Calculated properties

a Ti3C2Cl2 contact to 1L-phosphorene was studied in r²SCAN+rVV10, where its unrelaxed separation energy per unit area equals 0.281 J/m^2, its interfacial spacing equals 3.38 Å, its contact work function equals 4.53 eV and its ΔE_vac on adding the sheet equals 0.0966 eV.

Within r²SCAN+rVV10, a Cr(110) contact to 1L-WSi2N4 is found to have an unrelaxed separation energy per unit area of 0.929 J/m^2, an interfacial spacing of 2.20 Å, a contact work function of 5.06 eV and a ΔE_vac on adding the sheet of -1.75 eV.

an Ir(110) contact to 1L-α-In2Se3 (octahedral In down) was studied in r²SCAN+rVV10 (remark: the sheet didn't stay whole), where its unrelaxed separation energy per unit area equals 2.72 J/m^2, its interfacial spacing equals 2.11 Å, its contact work function equals 4.94 eV and its ΔE_vac on adding the sheet equals -0.766 eV.

a Rh(100) contact to 1L-BiOI was studied in r²SCAN+rVV10, where its unrelaxed separation energy per unit area equals 1.03 J/m^2, its interfacial spacing equals 2.38 Å, its contact work function equals 5.21 eV and its ΔE_vac on adding the sheet equals -0.828 eV.